Simulation summary

## fluorine-terminated rutile SnO2(110) at 9.3 F nm⁻², top Sn atom (originally bonded to 5 O and 1 F) carrying 3 Me2amd (the surface has 3 F fewer; Me2amd = N,N'-dimethylacetamidinate), periodic surface cell, 1.29 nm² in area
r²SCAN+rVV10 results
remark: a state may be metastable; crowded by its periodic images; sensitive to the slab's thickness
Bader charge of the Sn atom: 2.38 e
Q_Bader(ligands, total): -1.29 e
displacement of the Sn atom toward the vacuum: 1.95 Å
smallest bond length linking the tin atom to the surface: 2.16 Å
number of remaining Sn–surface bonds: 3

## clean (10-10) surface of InN, neutral Sn atom on In's site, slab model with a 1.61 nm² lateral cell
r²SCAN+rVV10 results
QTAIM charge of the Sn atom in the top atomic layer: 1.44 e
Bader charge of Sn in the second atomic layer: 2.01 e
Bader charge of Sn in the third atomic layer: 1.96 e
Bader charge of the Sn atom in the fourth atomic layer: 1.99 e
Bader charge of the Sn atom in the sixth atomic layer: 1.99 e